Simulation summary

TASK predicts that CaAgTeF [P4/nmm] (-0.5% uniaxial strain along [001]) (remark: doubtful) has a hole effective mass mh* harmonically averaged over directions of 0.607 m₀.

PBEsol predicts that SnSiO4 [P321] has a hole effective mass mh* harmonically averaged over directions of 1.414 m₀ and a ΔE relative to the P63 configuration of 1.206 meV per atom.

LDA gives C4H5N3O2 [P1] (-1% uniaxial strain along [010]) a hole effective mass mh* harmonically averaged over directions of 1.677 m₀.

MVS predicts that HgZn5Se2Te4 [P3m1] has a hole effective mass mh* harmonically averaged over directions of 0.429 m₀.

PBEsol predicts that delafossite CuGaO2 [R-3m] (+3.38% shear strain between [1-100] and [0001]) (remark: doubtful) has a hole effective mass mh* harmonically averaged over directions of 1.658 m₀.

TPSS predicts that Zr2SiGeO8 [I-4m2] has a hole effective mass mh* harmonically averaged over directions of 2.856 m₀ and a median optical transition energy E_med of 8.452 eV.

r2SCAN predicts that Ca3SeTe2 [P-3m1] has a hole effective mass mh* harmonically averaged over directions of 0.385 m₀, a G_VRH of 28.99 GPa, an E_VRH of 71.14 GPa, a C11 of 79.54 GPa and a C12 of 22.58 GPa.

r2SCAN gives AgSc4AlSe8 [P-42m] a hole effective mass mh* harmonically averaged over directions of 1.183 m₀.

rVV10 gives C26H26S2 [P-1] (at 4 GPa) (remark: doubtful) a hole effective mass mh* harmonically averaged over directions of 1.132 m₀.

PBEsol+D3(BJ) predicts that C14H8Se2 [P2_1/c] (remark: doubtful) has a hole effective mass mh* harmonically averaged over directions of 3.590 m₀.

r2SCAN gives alpha-PbO2-type SnO2 (remark: doubtful) a hole effective mass mh* harmonically averaged over directions of 2.242 m₀.

r2SCAN predicts that GaAl4AsSb4 [Imm2] (at 4 GPa) has a hole effective mass mh* harmonically averaged over directions of 0.206 m₀.